Simulation summary

| Crystal | Space group | System | Theory | Remark | Result |
|---|---|---|---|---|---|
| CdZn3O4 | P-4m2 | - | PBEsol | - | electron effective mass 0.08 electron masses |
| PbSnTe₂ | P4/mmm, no. 123 | - | HSE06 | - | theoretical band gap 0.31 eV |
| NbWMn₂ | Fm-3m, no. 225 | - | r2SCAN | - | lattice constant a 6.024 Å; density 11.75 g/cm³; mean distance to the nearest neighbour 2.608 Å |
| Hf₂FePdP₂ | P-4m2, no. 115 | - | TPSS | - | volume 16.5 Å³ per atom |
| EuAg₂GeSi | I4mm, no. 107 | - | r2SCAN | - | magnetic moment 1.36 μB per atom |
| CaLaCuS₃ | Cmcm, no. 63 | - | HSE06 | - | theoretical band gap 2.23 eV |
| RbFeF₆ | R-3m, no. 166 | spins up-up-down | PBEsol | - | magnetic moment 0.12 μB per atom |
| ZrGeSi₄N₈ | I-4, no. 82 | - | r2SCAN | doubtful | hole mass (harmonic mean over directions) 1.967 m_e |
| Fe₂CuAlC | P4/mmm, no. 123 | - | HSE06 | - | magnetic moment 0.97 μB per atom |
| Ca₂Hf₂Ni₁₁Pd | I4/mmm, no. 139 | - | BEEF-vdW | doubtful: it includes the strain energy of another functional's geometry | formation energy -0.21 eV per atom |
| H₆FeO₃F₃ | R3m, no. 160 | - | HSE06 | not the ground state | theoretical band gap 4.64 eV |
| Ga4Bi3N | Pm-3m | - | r2SCAN | - | density of states within about 0.2 eV of the Fermi level 0.596 states/eV per atom |